substrate-free HfO2 film 5 cation layers thick, cut parallel to the (111) plane of the cubic Fm-3m crystal, at -3% biaxial strain, bare, held to its symmetry
functional: r²SCAN on r²SCAN+rVV10 geometries
remark: not checked against measurements
E_rel of the parent bulk at equal strain (ref. unstrained bulk m-phase, P21/c): 306.0 meV per cation